Calculated properties

[B3LYP-D4/C-PCM] first intermediate in the aqueous cleavage of the B-N bond of B(NH2)2-NHB(NH2)2 (a cluster model of boron nitride) by acid hydrolysis with H3O⁺, 3 further explicit waters, etchant at 1 mol/L, associative path; at this point: adduct: interatomic distance r(B-N) for the bond to the departing group = 1.492 Å, B-O bond length (entering group) = 1.583 Å, angle subtended at the central atom by the added group and the leaving group = 112 degrees